Formula; Space group; System; Theory; Remark; Result
β-Si3N4(0001) with 6.0 NH2 and 6.0 NH per nm²; -; "etch step (*N)SiF3 + PF3(g) → *N(PF2) + SiF4(g) (PF3 breaking the last Si-N back bond; once the site has reacted with 2 HF), 1.50 nm² cell"; rev-vdW-DF2//r2SCAN+rVV10; r2SCAN+rVV10 missed its lab check on barriers; "reaction barrier measured from the adsorbed initial state 1.75 eV; ΔE_TS vs. isolated reactants 1.46 eV; activation energy E_a of the reverse reaction from an intermediate 1.79 eV; overall energy barrier (largest increase from any state to a subsequent one, including desorption) 1.75 eV"
cassiterite (SnO2); -; vacancy-mediated Zr diffusion on the Sn sublattice, path: the lowest for long-range travel, charge -4; GGA-PBEsol; not checked against measurements; "lowest principal component of the activation elastic dipole tensor, transition state minus the orientation average of the ground state (positive if the crystal expands) -13.6 eV; ΔP_2 (ΔP_1 ≤ ΔP_2 ≤ ΔP_3), principal values of the saddle-point elastic dipole minus the orientation-averaged ground-state dipole, positive = expansive -8.0 eV; largest eigenvalue of ΔP_ij = P_ij(saddle) − ⟨P_ij(ground state)⟩ averaged over orientations (positive for lattice expansion) 10.0 eV"
gaseous GeO(OH); -; name: hydroxooxogermanium; binary-encounter-Bethe (BEB) theory on G0W0 levels//ωB97X-D3(BJ); not checked against measurements; energy of the electron-impact ionisation cross-section maximum 82 eV
amorphous Ga-Zn oxide (Ga:Zn = 5:1); -; Ga atom (bonded to 5 O at 1.88 to 1.99 Å), defect-free, quenched sample 6; r²SCAN; "such values missed their lab check; a learned potential made the glass"; "⁷¹Ga quadrupolar coupling constant C_Q 14.7 MHz; asymmetry parameter of the nuclear quadrupole interaction 0.43"
reaction MoCp(CO)2(NO)* → Mo(CO)2(NO)* + (Cp)* on Mo(321) precovered with 10.8 H per nm²; -; surface cell area 1.67 nm²; optB88-vdW//rev-vdW-DF2; "the same calculation in rev-vdW-DF2 missed its lab check on clean surfaces' barriers; the barrier may be far too high, as the path may not begin at the reactant's lowest pose; only an estimate, as no saddle converged"; E_TS relative to the gas-phase reactant -1.62 eV
IrSi; Pnma; Pt migration by the interstitial mechanism, axes b < a < c; optB86b-vdW on r2SCAN geometries; not checked against measurements; "migration barrier E_m (∥ [010]) 1.72 eV; migration energy for three-dimensional diffusion 2.41 eV; formation energy of the highest transition state for Pt migration, referenced to bulk Pt 3.32 eV; E_int − E_min, with E_int for the true interstitial and E_min for the lowest-energy form, on a host site 0.55 eV; activation energy for migration as a true interstitial, with no stop on a host atom's site 1.49 eV"
ferroelectric orthorhombic HfO2; -; substitutional W on the Hf site (WHf), M_tot = 1 μ_B at q = -5, M_tot = 0 μ_B at q = -6; HISS; "one charge is never the lowest (negative U); the same atoms are lower as another defect; an unsure charge correction; the host itself traps this carrier about as well; this method missed its lab check"; "trap level E_t − E_v (−6/−5) 6.64 eV; trap depth E_c − E_t (−6/−5) 0.33 eV"
ScAl7N8; #8; Mn in an interstitial position (Mn(i)), alloy with an ordered atomic arrangement; r2SCAN with HSE06 band edges; "a lower state may be missing; less sure for a partly filled d or f shell; the host's gap may be too narrow"; "trap level E_t − E_v (+1/+2) 3.02 eV; trap depth E_c − E_t (+1/+2) 2.32 eV; trap level E_t − E_v (−1/+1) 4.26 eV; trap depth E_c − E_t (−1/+1) 1.09 eV"
bare Ru(0001); -; band of the symmetric Ru-F stretch of F bonded to three Ru (2 modes per cell) at the reacting site before the step WF4* → WF3* + F* (earlier: WF6 dissociates at its bond to F, then the fragment gives F to the face), 1.0 nm² cell; GGA-PBEsol; such values missed their lab check in r2SCAN+rVV10; intensity-weighted harmonic frequency ΣI_iω_i/ΣI_i 386 cm^-1
one Pb atom on suspended single-layer 1T-TiS2 with a closest-spaced pair of V_S, one per face; -; at the saddle point for penetration through the sheet; r2SCAN+rVV10; the spin state depends on the k-mesh; "Hirshfeld spin moment of Pb 0.01 Bohr magnetons; spin moment of the whole cell (N↑ − N↓) 4 Bohr magnetons"
interstitial C at the coincidence interface of B20 CoSi(001) with TiN(001); -; one solute atom per 0.77 nm², matched at 4:9 surface cells, rotated by 0°, TiN strained by -2.4% and -2.4%; GGA-PBEsol; "the same calculation in r2SCAN missed its lab check; an idealized interface, with no sites tried inside the TiN; the interface was relaxed in a higher electronic state"; Rice-Wang change in cleavage work per impurity atom (negative when embrittling), impurity left on the CoSi side of the cleaved interface 0.55 eV
a single F adatom on Os(0001); -; -; RPBE; the same calculation in r2SCAN+rVV10 missed its lab check on barriers; activation energy for adatom hopping along the easiest direction 0.270 eV
SiHN(CH3)2(a) → N(CH3)2(a) + SiH(a), Ti5Si3(0001), Si/Ti termination; -; -; r2SCAN+rVV10//rev-vdW-DF2; "the same calculation in rev-vdW-DF2 missed its lab check; run without spin, with rev-vdW-DF2's change with spin added; the program warned about an electronic state"; reaction barrier measured from the adsorbed reactant 1.12 eV
α-cristobalite SiO2(101) surface with 4.9 single silanol groups per nm²; -; band of the O-H stretch of weakly hydrogen-bonded OH bonded to Hf and Si (one mode per cell) at the reacting site after the step Ge-O-H* + Hf(NMe2)4 → Ge-O-Hf(NMe2)3* + HNMe2 (earlier: GeCl4 binds at O-H and loses Cl as HCl, then H2O replaces the grafted group's Cl with OH, releasing HCl (three times)), cell area 1.6 nm²; GGA-PBEsol; "such values missed their lab check in r2SCAN+rVV10; the product may have lower forms"; harmonic wavenumber 3521 cm^-1
an O vacancy near the interface of HfO2/SiO2 on Si(001); -; 0.9 Å into the amorphous HfO2 from interface 3, the second interface of SiO2 with HfO2, at a site bonded to 2 Hf + 1 Si; HISS; "one site in one model; includes a wider rearrangement of the stack; its rebonding leaves an atom further out short of a bond; not converged with the cell's size; a lower structure may be missing; the same calculation in HSE06 missed its lab check"; defect effective U parameter centered on charge state +1 -2.01 eV
interstitial hydrogen near the interfaces of SiO2 with the two polar faces of 4H-SiC (model 3); -; 1.4 Å into the amorphous SiO2 from interface 1, the Si face, (0001), of 4H-SiC against SiO2, bonded to 1 C at charge +1, bonded to 1 C at charge -1, Fermi level at the VBM of 4H-SiC, against H2 molecules; HSE; "one site in one model; its rebonding leaves an atom further out short of a bond; not checked against measurements"; "E_form(q = +1) -1.99 eV; E_form(q = 0) -0.25 eV"
Hf0.5Zr0.5O2, tetragonal, S.G. P42/nmc, cation sites 12.5% Y and 6.25% Mo; -; unstressed, disorder represented by a single Hf13Zr13Y4Mo2O64 quasirandom cell; LDA; "not checked against measurements; the tetragonal cell is distorted, and is tetragonal only on average"; "shortest pseudocubic lattice parameter 5.048 Å; intermediate pseudo-cubic cell parameter 5.069 Å; longest pseudocubic lattice parameter 5.132 Å"
the reaction Ru(C6H6)(chd)* → Ru(cyclo[CCHCHCHCHCH])(chd)* + H* on Al/Ru-terminated RuAl(110); -; chd: 1,3-cyclohexadiene; harmonic transition-state theory on r2SCAN+rVV10//rev-vdW-DF2; "the same calculation in rev-vdW-DF2 missed its lab check on barriers; the slab's lower magnetic state isn't used"; "log10 of the forward rate constant in s⁻¹ at 200 °C 12.0; log10 of the forward rate constant in s⁻¹ at 300 °C 12.0; log10 of the forward rate constant in s⁻¹ at 400 °C 12.1; log10 of the reaction probability per gas-surface collision at 300 °C 0.0"
third intermediate in the aqueous cleavage of the Si-N bond of SiF3-NHSiH3 (a cluster model of silicon nitride) by acid hydrolysis with H3O⁺; -; "6 further explicit waters, etchant at 1 mol/L, associative path; at this point: adduct"; ωB97M-V/SMD//B3LYP-D4; -; "Si–N(leaving group) Wiberg bond index 0.46; IAO atomic charge at the Si centre 2.00 e; IAO atomic charge on the departing N atom -0.95 e; Wiberg bond index of the newly formed Si–O bond 0.74"
Al(C2H5)3 adsorbed on Al-terminated θ-CuAl2(001) precovered with 1.1 hfac per nm²; -; 1.83 nm² cell, hfac: hexafluoroacetylacetonate; rev-vdW-DF2; "this method missed its lab check on clean surfaces; the surface itself rearranges; the clean surface's cell may differ in width"; change in adsorption energy relative to the clean surface (positive = weaker binding) -0.17 eV
cubic GaAs; -; substitutional S on the As site neighboring substitutional N on the As site (SAs–NAs), Q = 0, S = 1/2, point group ~Cs; HSE; "this charge is never the stable one; probably depends on the cell's size"; "summed spin population Σρ(As) 0.31 electrons; summed spin population Σρ(Ga) 0.54 electrons; summed spin population Σρ(N) 0.09 electrons; summed spin population Σρ(S) 0.05 electrons"
reaction of NH2OH, via its O atom, with the In2O3 cluster model In(OH)2(H2O)-OIn(OH)2(H2O) that breaks the In–O bond in aqueous solution; -; explicit solvation by 3 further H2O, 1 mol dm⁻³ etchant, mechanism in which the metal first coordinates the new ligand; LC-ωPBE-D3(BJ)/SMD//B3LYP-D4; "this method missed its lab check; the metal has fewer neighbors than in many solids, so may react far more easily than its film; the metal may hold too few waters; ωB97M-V's barriers on metals are below measured ones; forms with a further bridge, which can be much lower, were left out"; Gibbs free energy barrier at 25 °C (largest rise from the reactants or any preceding minimum) 49.7 kJ/mol
amorphous phase of La2Si2O7; -; reaction Si-O + HCl → Si-Cl + H-O of one molecule with one Si-O bond, in the product state after cleavage of one typical Si–O bond (length 1.66 Å, Si–O–Si angle 118°, Si center bound to 4 O, departing O to 2 Si); r2SCAN+rVV10; "a learned potential made the glass; other bonds change too; the molecule splits at another bond first"; "Si–O distance (attacked atom to leaving atom) 3.24 Å; d(Si–Cl) between the attacked atom and the Cl from the molecule 2.13 Å; distance between the Cl of the molecule and the transferred H 2.84 Å; distance between the leaving O and the transferred H 1.00 Å"
α-Al2O3; #167; H in an interstitial position neighboring substitutional Si on the Al site (H(i)–Si(Al)), overall spin moment 1 μB when the defect charge is -1, 0 μB when it is -2, metastable arrangement when it is -2; r²SCAN; such energies were too low in their lab check; "Franck-Condon photoionization energy for electron release from charge -2 2.33 eV; vertical emission energy for recombination of a valence band hole with the defect in charge state -2 4.82 eV"
a-InZnO (In:Zn = 1:1); -; "In atom (bonded to 5 O; to 6 O without the defect; 3.78 Å from the defect) at an O vacancy holding one H (charge -1; as H on metal; the missing O was bonded to 1 In and 2 Zn; nearest metals Zn at 1.8 Å, In at 2.4 Å, Zn at 2.4 Å, In at 3.4 Å and Zn at 3.7 Å)"; HSE06 on r2SCAN geometries; "such values missed their lab check, which had only other elements; a learned potential made the glass; it may ionize in a larger cell; metals trap two of the electrons, and in HSE06 such forms are almost never as stable as charge +1"; QCC C_Q for In-115 198 MHz
clean AlAs(110); -; neutral S atom on As's site, 1.36 nm² cell; r2SCAN+rVV10; "this method missed its lab check; may include the trapping of the dopant's carrier"; "segregation energy from the 6th layer to the outermost layer, negative when segregation is favoured -0.83 eV; ΔE_seg(L6→L2), negative for favourable segregation -0.20 eV; segregation energy from the 6th to the 3rd atomic layer, negative if favorable -0.31 eV; layer-6-to-layer-4 segregation energy, negative values favour segregation -0.24 eV"
the reaction Ta(HN(CH3)2)(NH)* → Ta(NH)* + HN(CH3)2* on N-terminated ε-TaN(10-11); -; -; optB88-vdW//rev-vdW-DF2; the same calculation in rev-vdW-DF2 missed its lab check; reaction barrier measured from the adsorbed reactant 0.79 eV
bare rutile TiO2(110); -; ordered monolayer of the phosphonic acid C10H6F17O3P (R-PO(OH)2 → RPO3H* + H*, R = 1H,1H,2H,2H-perfluorodecyl, H* on a surface anion), 2.61 molecules per nm², 1 per cell; rev-vdW-DF2; sensitive to the slab's thickness; "number of gauche defects in the chains 0 per cell; average number of molecule–surface bonds 2 per molecule; mean bonding distance between oxygen in the molecule and titanium in the surface 2.04 Å"
MgZnO2 (Pmc2₁) with H replacing 1.56% of the O atoms, a dopant density of 6.6×10²⁰ cm⁻³; -; ordered alloy, periodic array of neutral dopants, site beside 2 Mg and 2 Zn, at the undoped r2SCAN lattice, site symmetry m, no spin-orbit coupling; TASK on r2SCAN geometries; "not checked against measurements; another form is close in energy, and other methods may prefer it"; Fermi energy above the conduction band edge for jellium doping of the pure host to the same electron density 0.691 eV
W on the Sc site at the Σ11 (113)[1-10] symmetric tilt grain boundary in L1_2 Al3Sc; -; Sc substitutional site, 1.5 Å off the boundary plane, 1 solute/1.11 nm²; r²SCAN; not checked against measurements; E_seg relative to a substitutional site in bulk Al3Sc (negative if bound) -0.88 eV
CoAl; Pm-3m; free-standing 0.41 nm thick (111) film, 5 atomic layers, both faces Al-terminated, 300 K, current along [1-21]; RPBE on rescaled PBEsol geometries; not checked against measurements; bulk-normalized conductivity (CRTA, same τ as bulk) 1.01
parallel bilayer of CdI2-type ZnCl2 on PtS2 sliding from AbC AbC to AbC BcA stacking; -; site letters run upward, cations lowercase and anions uppercase, layers constrained to equal in-plane lattice constants; rev-vdW-DF2; "not checked against measurements; this method probably binds layers somewhat too strongly"; "interlayer binding energy for AbC AbC stacking 15.17 meV Å⁻²; ΔE_slide out of AbC AbC stacking 13.60 meV per unit cell; sliding barrier per area out of AbC AbC stacking 1.248 meV Å⁻²; sliding barrier starting from the AbC BcA stacking configuration 12.13 meV per unit cell"